Simulation summary

Compound & Space group & Case & Functional & Volume [Å³ per atom] \\
\hline
trigonal CdZn₃O₄ & P3m1 & +1.5% isotropic strain within the (0001) plane & MACE-MPA-0 (machine-learned potential) & 13.7 \\